Simulation summary

Compound  Space group  System  Theory  Remark  Result
α-quartz silica  -  Hf_Si-Mg_Si, charge -1, spin 1/2, about C1 symmetry, nucleus: Si with 4 O at 1.58 to 1.64 Å, 3.32 Å from the atom with the most spin  DD-PBE0 on HSE06 geometries  HSE06, which gave the structure, may spread the hole too far  net spin on the atom (in its Voronoi cell) 0.000 electrons
HfZrO4  Pc  Mg on Hf's site next to Y on Hf's site, polar orthorhombic phase, Hf and Zr in alternate (001) planes, charge 0, spin 1/2, about C1 symmetry, nucleus: Y with 7 O at 2.14 to 3.00 Å, part of the defect, 4.48 Å from the atom with the most spin  r2SCAN on HSE06 geometries  a lower, rearranged state exists  net spin on the atom (in its Voronoi cell) 0.000 electrons
wurtzite GaN  P63mc  Mn on Ga's site next to S on N's site, charge +1, spin 2, about Cs symmetry, nucleus: Ga with 4 N at 1.94 to 1.98 Å, 3.13 Å from the atom with the most spin, mean of 2 alike  HSE06  -  net spin on the atom (in its Voronoi cell) 0.003 electrons; net s spin on the atom (in its PAW sphere) 0.002 electrons; net p spin on the atom (in its PAW sphere) 0.001 electrons; net d spin on the atom (in its PAW sphere) -0.001 electrons
4H-silicon carbide  -  Al_Si-B_C, 4H polytype, charge -1, spin 1/2, on the hexagonal site of Si and the quasi-cubic site of C, about Cs symmetry, nucleus: C with 4 Si at 1.87 to 1.91 Å, 2.98 Å from the atom with the most spin, mean of 2 alike  r2SCAN on HSE06 geometries  -  net spin on the atom (in its Voronoi cell) 0.053 electrons
hexagonal La2O3  P-3m1  Co on La's site, charge 0, spin 2, about Cs symmetry, nucleus: La with 7 O at 2.33 to 2.76 Å, 3.34 Å from the atom with the most spin, mean of 2 alike  r2SCAN on HSE06 geometries  -  net spin on the atom (in its Voronoi cell) 0.001 electrons
monoclinic hafnium oxide  -  Nb_Hf-Si_Hf, charge 0, spin 1/2, about C1 symmetry, nucleus: Hf with 7 O at 2.09 to 2.25 Å, 3.44 Å from the atom with the most spin  PBEsol on HSE06 geometries  -  net spin on the atom (in its Voronoi cell) 0.013 electrons
cassiterite (tin dioxide)  -  Ga_Sn-Sb_Sn, charge +1, spin 1/2, about Cs symmetry, nucleus: Sn with 6 O at 2.03 to 2.21 Å, 2.21 Å from the atom with the most spin  DD-PBE0 on HSE06 geometries  -  net spin on the atom (in its Voronoi cell) -0.006 electrons
diamond-cubic Ge  Fd-3m  S on Ge's site next to Si on Ge's site, at the measured lattice, charge +1, spin 1/2, about Cs symmetry, nucleus: Ge with 4 Ge at 2.44 to 2.45 Å, 3.92 Å from the atom with the most spin  r2SCAN on HSE06 geometries  -  net spin on the atom (in its Voronoi cell) 0.033 electrons
beta-silicon nitride  P63/m, #176  P_Si-Ti_Si, charge 0, spin 1/2, about C1 symmetry, nucleus: Si with 4 N at 1.68 to 1.74 Å, 3.13 Å from the atom with the most spin  DD-PBE0 on HSE06 geometries  -  net spin on the atom (in its Voronoi cell) 0.003 electrons
cubic diamond (carbon)  -  Cd_C defect, charge 0, spin 1, about C3v symmetry, nucleus: C with 3 C at 1.48 to 1.50 Å and 1 Cd at 1.92 Å, with the most spin, mean of 3 alike  r2SCAN on HSE06 geometries  -  net spin on the atom (in its Voronoi cell) 0.387 electrons
monoclinic zirconia  P21/c, #14  Ca_Zr-Ta_Zr, charge -2, spin 1/2, about C1 symmetry, nucleus: Zr with 7 O at 2.06 to 2.27 Å, 3.43 Å from the atom with the most spin  HSE06  -  net spin on the atom (in its Voronoi cell) 0.012 electrons; net s spin on the atom (in its PAW sphere) 0.003 electrons; net d spin on the atom (in its PAW sphere) 0.009 electrons
aluminum nitride  -  Y_Al-V_Al, charge -1, spin 1, about Cs symmetry, nucleus: Al with 4 N at 1.86 to 1.90 Å, 1.86 Å from the atom with the most spin, mean of 2 alike  DD-PBE0 on HSE06 geometries  -  net spin on the atom (in its Voronoi cell) 0.000 electrons
diamond cubic Si  Fd-3m  Zn on Si's site next to interstitial Ni, charge 0, spin 1, about C3v symmetry, nucleus: Si with 4 Si at 2.36 to 2.37 Å, 2.97 Å from the atom with the most spin, mean of 3 alike  HSE06  the ground state is unsure  net spin on the atom (in its Voronoi cell) 0.013 electrons; net s spin on the atom (in its PAW sphere) 0.002 electrons; net p spin on the atom (in its PAW sphere) 0.007 electrons
hafnon (hafnium silicate)  -  B_Si-Y_Hf, charge -1, spin 1/2, about Cs symmetry, nucleus: O with 1 B at 1.48 Å, 1 Hf at 2.20 Å and 1 Y at 2.44 Å, with the most spin  r2SCAN on HSE06 geometries  -  net spin on the atom (in its Voronoi cell) 0.462 electrons
c-indium oxide  -  Zr_In-V_In, charge -1, spin 1/2, on the In site with 6 O at a mean 2.18 Å and the In site with 6 O at a mean 2.19 Å, about C1 symmetry, nucleus: In with 6 O at 2.10 to 2.27 Å, 2.22 Å from the atom with the most spin  HSE06  this charge is never the stable one  net spin on the atom (in its Voronoi cell) -0.006 electrons; net s spin on the atom (in its PAW sphere) -0.003 electrons; net p spin on the atom (in its PAW sphere) -0.006 electrons; net d spin on the atom (in its PAW sphere) -0.001 electrons
beta-Ga2O3  C2/m  F on O's site next to Li on Ga's site, charge +1, spin 1, on the Ga site with 4 O at a mean 1.84 Å and the O site with 3 Ga at a mean 1.91 Å, about Cs symmetry, nucleus: Ga with 4 O at 1.82 to 1.89 Å, 1.89 Å from the atom with the most spin, mean of 2 alike  DD-PBE0 on HSE06 geometries  -  net spin on the atom (in its Voronoi cell) -0.006 electrons
indium phosphide  -  In_P defect, charge -1, spin 1/2, about Cs symmetry, nucleus: In with 4 In at 2.63 to 2.79 Å, part of the defect and with the most spin  DD-PBE0 on HSE06 geometries  -  net spin on the atom (in its Voronoi cell) 0.262 electrons
rutile titanium dioxide  -  Mo_Ti defect, charge 0, spin 1, about C2h symmetry, nucleus: Ti with 6 O at 1.89 to 2.00 Å, 2.97 Å from the atom with the most spin, mean of 2 alike  HSE06  -  net spin on the atom (in its Voronoi cell) 0.024 electrons; net s spin on the atom (in its PAW sphere) 0.002 electrons; net d spin on the atom (in its PAW sphere) 0.023 electrons
zirconium silicate  I41/amd, #141  Al_Si-Y_Zr, charge -1, spin 1/2, about Cs symmetry, nucleus: Si with 4 O at 1.62 to 1.63 Å, 3.41 Å from the atom with the most spin  r2SCAN on HSE06 geometries  -  net spin on the atom (in its Voronoi cell) -0.001 electrons
zinc-blende SiGe  F-43m  Ag on Si's site, an ordered alloy, charge +1, spin 1, about Cs symmetry, nucleus: Si with 4 Ge at 2.40 Å, 10.05 Å from the atom with the most spin, mean of 2 alike  PBEsol on HSE06 geometries  -  net spin on the atom (in its Voronoi cell) 0.017 electrons
sapphire (alumina)  -  Cl_O-Si_Al, charge +1, spin 1/2, about C1 symmetry, nucleus: Si with 3 O at 1.68 to 1.73 Å and 1 Cl at 2.38 Å, part of the defect and with the most spin  PBEsol on HSE06 geometries  this charge is never the stable one  net spin on the atom (in its Voronoi cell) 0.479 electrons